Simulation summary

crystal & symmetry & case & functional & remark & result \\
\hline
double perovskite La$_{2}$CrFeO$_{6}$ & R$\bar{3}$, No. 148 & uniaxial strain ∥ [0001]: -3%, transverse dimensions constant & revTPSS & not the ground state & DOS near E$_{F}$ (about ±0.2 eV) 0.655 states/eV per atom; spin polarization P close to the Fermi level -13.96 %; max. atomic spin moment m$_{s}$ 2.717 μB \\
monoclinic ordered Sc$_{0.5}$Al$_{0.5}$N & C2/m, No. 12 & [001] axis strained uniaxially by -3% & DFT-PBEsol & without LO-TO splitting & highest Γ-point phonon frequency 736 cm⁻¹ \\